Er6Ni2Sn (space group Immm, No. 71)
functional: DFT (r2SCAN)
plasma frequency: 1.63 eV
rms Fermi velocity: 1.79 ×10⁵ m/s
resistivity times mean free path: 36.1 ×10⁻¹⁶ Ω m²
lowest plasma frequency: 1.53 eV
highest plasma frequency: 1.68 eV
resistivity times mean free path along best axis: 31.8 ×10⁻¹⁶ Ω m²

Sr2Au2Ge (space group C2/m, No. 12)
functional: DFT (r2SCAN)
plasma frequency: 2.35 eV
rms Fermi velocity: 3.66 ×10⁵ m/s
resistivity times mean free path: 36.9 ×10⁻¹⁶ Ω m²
lowest plasma frequency: 1.17 eV
highest plasma frequency: 3.20 eV
resistivity times mean free path along best axis: 20.6 ×10⁻¹⁶ Ω m²

YScCuAg (space group P4mm)
functional: DFT (r2SCAN)
plasma frequency: 4.21 eV
rms Fermi velocity: 4.76 ×10⁵ m/s
resistivity times mean free path: 13.7 ×10⁻¹⁶ Ω m²
lowest plasma frequency: 3.26 eV
highest plasma frequency: 4.61 eV
resistivity times mean free path along best axis: 11.7 ×10⁻¹⁶ Ω m²

Rh3CuB2 (space group C2/m)
functional: DFT (r2SCAN)
plasma frequency: 4.40 eV
rms Fermi velocity: 4.29 ×10⁵ m/s
resistivity times mean free path: 11.5 ×10⁻¹⁶ Ω m²
lowest plasma frequency: 3.06 eV
highest plasma frequency: 5.70 eV
resistivity times mean free path along best axis: 6.69 ×10⁻¹⁶ Ω m²

Sm2Al3Ge4 (space group Cmce, No. 64)
functional: DFT (r2SCAN)
plasma frequency: 3.52 eV
rms Fermi velocity: 6.25 ×10⁵ m/s
resistivity times mean free path: 28.4 ×10⁻¹⁶ Ω m²
lowest plasma frequency: 1.99 eV
highest plasma frequency: 4.93 eV
resistivity times mean free path along best axis: 18.0 ×10⁻¹⁶ Ω m²

Ru6SiP3 (space group P2_1/m, No. 11)
functional: DFT (r2SCAN)
plasma frequency: 2.56 eV
rms Fermi velocity: 2.35 ×10⁵ m/s
resistivity times mean free path: 18.8 ×10⁻¹⁶ Ω m²
lowest plasma frequency: 2.22 eV
highest plasma frequency: 2.89 eV
resistivity times mean free path along best axis: 15.2 ×10⁻¹⁶ Ω m²

La4Au3Ga (space group Pmm2)
functional: DFT (r2SCAN)
plasma frequency: 3.14 eV
rms Fermi velocity: 3.53 ×10⁵ m/s
resistivity times mean free path: 19.5 ×10⁻¹⁶ Ω m²
lowest plasma frequency: 2.14 eV
highest plasma frequency: 3.91 eV
resistivity times mean free path along best axis: 12.7 ×10⁻¹⁶ Ω m²

SrLaPd2 (space group P2_1/m, No. 11)
functional: DFT (r2SCAN)
plasma frequency: 3.46 eV
rms Fermi velocity: 4.50 ×10⁵ m/s
resistivity times mean free path: 19.8 ×10⁻¹⁶ Ω m²
lowest plasma frequency: 3.19 eV
highest plasma frequency: 3.76 eV
resistivity times mean free path along best axis: 17.5 ×10⁻¹⁶ Ω m²

Sc2Pd4Zn3 (space group C2/m, No. 12)
functional: DFT (r2SCAN)
plasma frequency: 4.11 eV
rms Fermi velocity: 5.39 ×10⁵ m/s
resistivity times mean free path: 16.4 ×10⁻¹⁶ Ω m²
lowest plasma frequency: 3.29 eV
highest plasma frequency: 4.61 eV
resistivity times mean free path along best axis: 12.8 ×10⁻¹⁶ Ω m²

Sc12Ni6Ga (space group Im-3)
functional: DFT (r2SCAN)
plasma frequency: 1.66 eV
rms Fermi velocity: 1.54 ×10⁵ m/s
resistivity times mean free path: 30.9 ×10⁻¹⁶ Ω m²
spin polarisation of current: 1 %

ZnIn4Ga3 (space group C2/m, No. 12)
functional: DFT (r2SCAN)
plasma frequency: 7.67 eV
rms Fermi velocity: 11.4 ×10⁵ m/s
resistivity times mean free path: 10.0 ×10⁻¹⁶ Ω m²
lowest plasma frequency: 6.58 eV
highest plasma frequency: 8.30 eV
resistivity times mean free path along best axis: 8.83 ×10⁻¹⁶ Ω m²

ScIrSi (space group Pnma)
functional: DFT (r2SCAN)
plasma frequency: 1.91 eV
rms Fermi velocity: 2.93 ×10⁵ m/s
resistivity times mean free path: 41.3 ×10⁻¹⁶ Ω m²
lowest plasma frequency: 1.50 eV
highest plasma frequency: 2.10 eV
resistivity times mean free path along best axis: 35.0 ×10⁻¹⁶ Ω m²